Crystal  Space group  Case  Functional  Remark  Result
CuRbF₃  #140  -  r2SCAN meta-GGA  -  total magnetic moment per atom 0.0 μB/atom
La₃SbN₂  #59  CB electrons  r2SCAN with spin–orbit coupling  The undoped crystal's own electrons and holes change the coefficient by 10 μV/K or more up to 10¹⁸ per cm³ at 300 K, up to 10¹⁹ at 600 K and up to 10²⁰ at 900 K, and the second set's often at heavier doping and lower temperature too. Those values, of which some even have their sign reversed, hang on the gap, and on giving electrons and holes the same relaxation time. r2SCAN usually makes a gap too narrow. HSE06 gives these bands a gap of 0.25 eV  (S²σ/τ)_max at T = 300 K 3.1 ×10¹⁰ W/(m K² s); (S²σ/τ)_max at T = 600 K 8.1 ×10¹⁰ W/(m K² s); (S²σ/τ)_max at T = 900 K 15 ×10¹⁰ W/(m K² s)
α-FeSi₂  -  -  r2SCAN meta-GGA  -  vibrational free energy F_vib at T = 50 K 56 meV per atom; vibrational free energy F_vib at T = 100 K 56 meV per atom; vibrational free energy F_vib at T = 200 K 48 meV per atom; vibrational free energy F_vib at T = 298 K 32 meV per atom; vibrational free energy F_vib at T = 600 K -55 meV per atom; vibrational free energy F_vib at T = 1000 K -228 meV per atom
MoFeSi  F-43m  at 300 K  r2SCAN meta-GGA  -  phonon frequency below which 50% of the heat is carried 123 cm⁻¹; phonon frequency below which 90% of the heat is carried 251 cm⁻¹
Cd₃PCl₃  #164  at 300 K  r2SCAN+rVV10  -  lattice thermal conductivity 0.87 W/mK; lattice thermal conductivity without isotope scattering 0.87 W/mK; lattice thermal conductivity including grain-boundary scattering (100 nm grains) 0.70 W/mK; lattice thermal diffusivity 0.57 mm²/s; volumetric heat capacity at constant volume 1.53 MJ/(m³ K); heat-capacity-weighted phonon–phonon linewidth in per cent of frequency 6.3
SrP  P-62m  at 600 K  r2SCAN+rVV10  -  κL along a 2.8 W/mK; lattice thermal conductivity along [010] 2.8 W/mK; lattice thermal conductivity along [001] 2.9 W/mK
Al₄As₂O₉  #55  -  r2SCAN meta-GGA  -  highest phonon frequency ω_max 1028 cm⁻¹; highest zone-center longitudinal optical phonon frequency 1028 cm⁻¹; ⟨ωph⟩ 453 cm⁻¹; Debye temperature from the mean phonon frequency 870 K; largest frequency gap in the phonon band structure 85 cm⁻¹; energy of zero-point lattice vibrations 84.3 meV per atom
D022 Pt₃V  #139  -  r2SCAN meta-GGA  -  √⟨u²⟩ per Cartesian component for V at 0 K 0.042 Å; √⟨u²⟩ per Cartesian component for Pt at 0 K 0.028 Å
Au₂PtMgO₄  #10  CB electrons  r2SCAN with spin–orbit coupling  The undoped crystal's own electrons and holes change the coefficient by 10 μV/K or more up to 10¹⁹ per cm³ at 300 K, up to 10²⁰ at 600 K and up to 10²⁰ at 900 K, and the second set's often at heavier doping and lower temperature too. Those values, of which some even have their sign reversed, hang on the gap, and on giving electrons and holes the same relaxation time. r2SCAN usually makes a gap too narrow. HSE06 gives these bands a gap of 0.75 eV  Seebeck coefficient at 600 K and a carrier concentration of 1e+18 cm⁻³ 27 uV/K; Seebeck coefficient at 600 K and a carrier concentration of 1e+19 cm⁻³ -22 uV/K; Seebeck coefficient at 600 K and a carrier concentration of 1e+20 cm⁻³ -204 uV/K; Seebeck coefficient at 600 K and a carrier concentration of 1e+21 cm⁻³ -101 uV/K
GdPS  #62  -  r2SCAN meta-GGA  -  root-mean-square displacement of sulfur atoms along a at 298 K 0.075 Å; S rms displacement from equilibrium along b, ⟨u_b²⟩^(1/2), at 298 K 0.073 Å; root mean square atomic displacement (S, ∥ c, 298 K) 0.081 Å
LiNbO3-type ZnSnO3  R3c  -  r2SCAN meta-GGA  -  NN Zn–O separation 1.99 Å; NN Sn–O separation 2.04 Å
In₂Ag₂SeS₃  #5  -  r2SCAN+rVV10  -  √⟨u²⟩ per Cartesian component for Ag at 298 K 0.202 Å; √⟨u²⟩ per Cartesian component for In at 298 K 0.133 Å; √⟨u²⟩ per Cartesian component for Se at 298 K 0.143 Å; √⟨u²⟩ per Cartesian component for S at 298 K 0.140 Å
NbTiLaO₆  #5  -  r2SCAN meta-GGA  signs depend on the cell's orientation  Pockels coefficient r12 -1.09 pm/V; Pockels coefficient r52 0.88 pm/V; Pockels coefficient r43 -0.72 pm/V; Pockels coefficient r41 0.71 pm/V; Pockels coefficient r22 -0.55 pm/V; Pockels coefficient r63 0.26 pm/V
CuCoTeO6  Pc  -  r2SCAN+U and HSE06  -  elastic tensor component C44 127 GPa; elastic tensor component C55 124 GPa; elastic tensor component C66 196 GPa; elastic tensor component C15 1.7 GPa; elastic tensor component C25 0.6 GPa; elastic tensor component C35 0.4 GPa
tetragonal CsAuI3 perovskite  I4/mmm  electrons  r2SCAN with spin–orbit coupling  The undoped crystal's own electrons and holes change the coefficient by 10 μV/K or more up to 10¹⁸ per cm³ at 600 K and up to 10¹⁹ at 900 K, and the second set's often at heavier doping and lower temperature too. Those values hang on the gap, and on giving electrons and holes the same relaxation time. r2SCAN usually makes a gap too narrow. HSE06 gives these bands a gap of 0.73 eV  (S²σ/τ)_max at T = 300 K 18 ×10¹⁰ W/(m K² s); (S²σ/τ)_max at T = 600 K 32 ×10¹⁰ W/(m K² s); (S²σ/τ)_max at T = 900 K 44 ×10¹⁰ W/(m K² s)
Cd₄Se₃S  #31  at 300 K  r2SCAN+rVV10  -  phonon frequency below which 50% of the heat is carried 25 cm⁻¹; phonon frequency below which 90% of the heat is carried 63 cm⁻¹
GeSe₂O₆  #14  Ge 3d XPS peak, reference: germanium, in space group 227  r2SCAN meta-GGA  -  binding energy EB (E_VBM = 0) 29.01 eV; chemical shift of the core level -0.35 eV; initial-state contribution to the binding energy shift -1.36 eV; final-state relaxation component of ΔBE 1.02 eV
isokite (CaMgPO₄F)  -  -  r2SCAN meta-GGA  -  mean force-constant self-term for Ca 128 N/m; mean force-constant self-term for Mg 207 N/m; mean force-constant self-term for P 1008 N/m; mean force-constant self-term for O 329 N/m; mean force-constant self-term for F 171 N/m
AgRhF4  P21/c  electrons  HSE06 with spin–orbit coupling  -  Seebeck coefficient at 600 K and a carrier concentration of 1e+18 cm⁻³ -725 uV/K; Seebeck coefficient at 600 K and a carrier concentration of 1e+19 cm⁻³ -526 uV/K; Seebeck coefficient at 600 K and a carrier concentration of 1e+20 cm⁻³ -328 uV/K; Seebeck coefficient at 600 K and a carrier concentration of 1e+21 cm⁻³ -138 uV/K
SnP3  R-3m  -  r2SCAN with spin–orbit coupling  The undoped crystal's own electrons and holes change the coefficient by 10 μV/K or more up to 10²¹ per cm³ at 300 K, up to 10²¹ at 600 K and up to 10²¹ at 900 K, and the second set's often at heavier doping and lower temperature too. Those values hang on the overlap, and on giving electrons and holes the same relaxation time. r2SCAN can close a real gap. HSE06 gives these bands no gap  300 K conductivity-to-relaxation-time ratio (undoped) 280 ×10¹⁸ per Ω m s; 600 K conductivity-to-relaxation-time ratio (undoped) 270 ×10¹⁸ per Ω m s; 900 K conductivity-to-relaxation-time ratio (undoped) 270 ×10¹⁸ per Ω m s
CsCl-type CdTm  #221  -  r2SCAN meta-GGA  -  energy below which phonons contribute half of the electrical resistivity at 77 K 9.4 meV
β-Li₃PO₄  -  at 300 K  r2SCAN meta-GGA  -  phonon frequency below which 50% of the heat is carried 97 cm⁻¹; phonon frequency below which 90% of the heat is carried 182 cm⁻¹
Ba₂As₂TeO₉  #2  -  HSE06 hybrid DFT  -  ε∞ 3.14; n 1.77; birefringence magnitude 0.122; sub-bandgap reflectance 0.078; αel 23.1 Å³ per formula unit
γ-Mg₂GeO₄  -  -  r2SCAN meta-GGA  -  thermal expansion contribution to the band gap temperature coefficient at 300 K -0.17 meV/K; lattice expansion contribution to the zero-point renormalization of the band gap -79 meV; thermal expansion contribution to the band gap renormalization at 300 K (including zero-point expansion) -104 meV